Q: What does PBEsol+D3(BJ) give for Rb4Al3InBi4H4 (space group P3m1)?
A: The hole eff. mass (directional harmonic avg.) is 0.068 m₀.

Task: estimate the PBEsol result for BaCaZnAs2 (space group Cmc21).
Answer: hole eff. mass (directional harmonic avg.) 0.246 m₀

Task: estimate the r2SCAN result for Au2RbPSe4 (space group I222, orthorhombic).
Answer: hole eff. mass (directional harmonic avg.) 0.630 m₀

Q: What does PBEsol+D3 give for ZnSiO3 (space group Ibam) (remark: doubtful: the cells may differ in a second way, such as a distortion that only some of them made, so their differences needn't come from the stated change)?
A: The hole eff. mass (directional harmonic avg.) is 1.619 m₀.

Q: What does r2SCAN give for Cu2MoWO7 (space group P-1)?
A: The hole eff. mass (directional harmonic avg.) is 1.865 m₀ and the mixing energy relative to Cu2Mo2O7 and Cu2W2O7 in the P-1 structure is -3.059 meV per atom.

Q: What does r2SCAN give for CsRb3Na2As2 (space group P3m1) (remark: doubtful)?
A: The hole eff. mass (directional harmonic avg.) is 1.052 m₀.

Task: estimate the r2SCAN result for Tl2RbClBr2 (space group Cm, monoclinic) (remark: doubtful).
Answer: hole eff. mass (directional harmonic avg.) 0.903 m₀

Q: What does HLE17 give for V2Ca3O8 (space group R-3m, rhombohedral) (remark: doubtful)?
A: The hole eff. mass (directional harmonic avg.) is 2.415 m₀.

Q: What does v2-sregTM give for WMoCu4Se8 (space group I-4m2, tetragonal) (remark: doubtful)?
A: The hole eff. mass (directional harmonic avg.) is 0.723 m₀.

Task: estimate the PBEsol result for Al3Ga5C6 (space group Pm) (remark: doubtful: it relaxed to a cell whose proportions differ from the given one's by over 8%).
Answer: hole eff. mass (directional harmonic avg.) 0.459 m₀, median energy of optical transitions 4.941 eV and mixing energy relative to Al4C3 and Ga4C3 in the R-3m structure 9.906 meV per atom

Task: estimate the r2SCAN result for In2Hg4AuLiS8 (space group Pm, monoclinic).
Answer: hole eff. mass (directional harmonic avg.) 2.344 m₀

Task: estimate the r2SCAN result for a two-dimensional (2D) nanosheet of V2MgCl6 (space group C2/m, monoclinic) (thickness of 2 layers) (remark: not the ground state; doubtful).
Answer: hole eff. mass (directional harmonic avg.) 4.421 m₀